With RPBE, we obtain for the Cu monomer on Ru(0001) with a quarter of the first-layer atoms replaced by Au (remark: not checked against measurements; the added element's arrangement is assumed) an E$_{a}$ for hopping along the fast-diffusion direction of 0.331 eV.
With r2SCAN+rVV10, we obtain for a single Ti adatom on W(110) (remark: this method missed its lab check on barriers) an E$_{a}$ for hopping along the fast-diffusion direction of 0.493 eV.
Calculations on isolated Mo(ads) on biaxially strained Cu(111) (ε = −1.5%, compressive) with RPBE (remark: not checked against measurements) yield an E$_{a}$ for hopping along the fast-diffusion direction of 0.017 eV.
Calculations on a single Zn adatom on Mo(110) with DFT-PBEsol (remark: the same calculation in r2SCAN+rVV10 missed its lab check on barriers) yield an E$_{a}$ for hopping along the fast-diffusion direction of 0.244 eV.